Simulation summary

r²SCAN run on Be1 Ca2 Ge2 O7 [P4̄2₁m, No. 113] finished: energy spacing of the two uppermost valence bands = 0.00 eV
r²SCAN run on Ca1 F9 Mg2 Rb3 [P3̄m1, No. 164] finished: cell volume per atom = 14.6 Å³/atom
r²SCAN run on K2Ga2Sn [I4/mmm] finished: CIELAB lightness L* = 75, CIE 1976 a* coordinate = 6, CIELAB yellow-blue coordinate b* = -5, CIELAB chroma = 7
r²SCAN run on LaSc4Ag5 [P4/mmm] finished: La-site Vzz = -17.2 ×10²¹ V/m², (Vxx − Vyy)/Vzz at the La site = 0.00, La quadrupolar coupling constant CQ (absolute value) = 85.7 MHz, highest La NQR frequency = 18.4 MHz
r2SCAN+rVV10 run on C₄H₁₄Br₄N₂Pb [P1̄, No. 2] finished: mh* at 11° from [110] = 0.47 m_0, mh* at 9° from [11̄0] = 0.49 m_0, m* of holes at 5° from the normal to (001) = 1.1 m_0
r2SCAN+rVV10 run on Br10 Ra4 Sr1 [I4/m, No. 87] finished: distance to the convex hull = 32 meV atom⁻¹, E_coh = 4.03 eV/atom, D_calc = 5.11 g/cm3, formation energy per atom including spin-orbit coupling = -2.458 eV/atom
r²SCAN run on Cu2 Hf1 Zn2 [Pmmn, No. 59] finished: electronic density of states at the Fermi level N(EF) = 0.40 per eV per atom
r²SCAN run on F7 In1 Li4 [F4̄3m, No. 216] finished: distance to the convex hull = 18 meV atom⁻¹, E_coh = 4.28 eV/atom, D_calc = 3.01 g/cm3